* hexagonal BN, C$_{N}$–Mg$_{B}$ complex, at the measured lattice, charge +1, spin 1/2, about Cs symmetry, nucleus: B with 2 N at 1.42 to 1.45 Å and 1 C at 1.49 Å, 2.93 Å from the atom with the most spin, mean of 2 alike: r2SCAN on HSE06 geometries e²qQ/h for ¹¹B 3.84 MHz, atomic spin population (Voronoi partitioning) 0.000 electrons